DFT results

NH-terminated TiN(111) (1 ML of NH on the sites of the next N layer), surface N atom (bonded to 3 Ti; accepting an H bond from N; 0.1 Å above the adsorbate-free surface's top heavy atom) beside reacted NF3 (split into F2HN (with H from the slab, with no bond to the surface) and F (on Ti)), surface concentration Γ = 1.08 nm⁻²; r2SCAN on r2SCAN+rVV10 geometries (remark: an idealized termination; other products may be lower); Q_Bader of N (ground state): -1.47 e; final-state Bader charge of N, including the core-hole charge: -1.28 e
GaAlSb2 (P-4m2), Pt_Ga center, chemically ordered alloy, growth conditions giving the lowest formation energy, Δμ(Pt) = -1.91 eV, Δμ(Ga) = -0.41 eV with respect to elemental Pt and Ga; r2SCAN+rVV10 with HSE06 band edges (remark: a lower state may be missing; not checked against measurements); formation energy at the VBM for charge state 0: 2.99 eV; defect formation energy with EF halfway between the VBM and CBM: 2.99 eV
H at an interstitial site in low-density amorphous InGaZnO4, ρ = 5.24 g cm⁻³, structure 8, 168 atoms per cell; HSE06 (relaxed in HSE06) + transition-state theory with r2SCAN prefactors (remark: a learned potential made the glass; the activation energy is too high, to judge by measurements); activation energy for defect diffusion (charge +1, 100–400 °C): 1.25 eV; log10 of the diffusion pre-exponential factor D0 in cm²/s, charge state +1, 100 to 400 °C: -2.6
amorphous indium gallium zinc oxide with an atomic ratio of In:Ga:Zn = 2:3:1, O atom (bonded to 1 In and 2 Ga; 2.78 Å from the defect) at an O vacancy (charge 0; the missing O was bonded to 1 In, 2 Ga and 1 Zn; nearest metals In at 1.6 Å, Ga at 1.7 Å, Ga at 2.3 Å, Zn at 2.8 Å and Ga at 3.4 Å); r2SCAN meta-GGA (remark: such values missed their lab check; a learned potential made the glass); NQCC C_Q for ¹⁷O: 3.66 MHz; EFG asymmetry parameter η: 0.52
clean Mo(110), band of the symmetric Mo-N stretch of N bonded to two C and two Mo (mixed with the motion of the slab's own bonds; one mode per cell) at the reacting site after the step SiMe3(NMe2) → SiMe3* + NMe2*, A_cell = 1.1 nm²; DFT (PBEsol) (remark: such values missed their lab check in r2SCAN+rVV10; the product may have lower forms); harmonic vibrational wavenumber ν̃: 313 cm⁻¹
wurtzite AlN (P63mc), B on Al's site next to Hf on Al's site, charge -1, C1 symmetry, atom: the defect's B, with 3 N, 1 Al and 1 Hf as neighbours; r2SCAN meta-GGA (remark: the ground state's spin is unsure); on-site force constant along the stiffest axis (all other atoms fixed): 20.5 eV/Å²; intermediate principal value of the onsite force-constant tensor Φii (all other atoms clamped): 13.8 eV/Å²; self-force constant along the softest principal axis with the rest of the lattice frozen: 12.6 eV/Å²
zinc-blende GaSb (F-43m), interstitial Pd, with the pure elements as reservoirs; r2SCAN+rVV10 with HSE06 band edges (remark: an unsure finite-size correction; a lower state may be missing; not checked against measurements); defect formation energy with EF halfway between the VBM and CBM: 0.59 eV; stable charge state q at midgap EF: 0.00 e
amorphous In-Ga-Zn oxide (In:Ga:Zn = 5:1:6), O atom (bonded to 1 In, 1 Ga and 2 Zn at 1.89 to 2.27 Å), defect-free, quenched sample 6; HSE06 on r2SCAN geometries (remark: such values missed their lab check; a learned potential made the glass); NQCC C_Q for ¹⁷O: -2.82 MHz
an O vacancy with 2 N in place of 2 O beside it near the interface of amorphous La2O3 on amorphous SiO2, 1.8 Å into the amorphous La2O3 from interface 1; HSE06 hybrid DFT (remark: one site in one model; involves a charge at which two N have bonded as N2 or its anion; the defect moves or rebonds away from this site; this method missed its lab check); isotropic hyperfine coupling constant A_iso of the 14N nucleus with the most spin density, charge state +5: 8.2 MHz
amorphous indium gallium zinc oxide with an atomic ratio of In:Ga:Zn = 3:2:1, Ga atom (bonded to 4 O; 3.59 Å from the defect) at an O vacancy (charge +2; the missing O was bonded to 2 In, 1 Ga and 1 Zn; nearest metals In at 2.3 Å, In at 2.3 Å, Ga at 2.3 Å, Zn at 2.4 Å and Ga at 3.6 Å); r2SCAN meta-GGA (remark: not checked against measurements; a learned potential made the glass; includes a lasting rearrangement of the glass; without the cell's charged background, about 0.2 eV higher per unit of positive charge; with the core hole its sign may differ); Ga 1s BE shift (initial state only) vs. mean Ga BE of the defect-free film: 0.77 eV; initial-state Ga 1s core-level shift (CLS) from the same atom's binding energy in the pristine structure: 0.48 eV
near-surface O out-diffusion in Cu(100), subsurface (up to 2.15 Å deep) → surface, most stable site of each, for the weakest-bound O at 5.1 atoms/nm² (3/cell), others still adsorbed; RPBE on rescaled rev-vdW-DF2 geometries (remark: not checked against measurements); overall classical barrier height (ZPE excluded): 0.38 eV
[WO(C6H4O2)2(OH)]- (solvent: water), distorted octahedral, singlet, ligand bound by 4 phenolic O; ligand, in any protonation state: catecholate; B3LYP-D4/C-PCM with no outer waters; largest harmonic wavenumber: 3774 cm⁻¹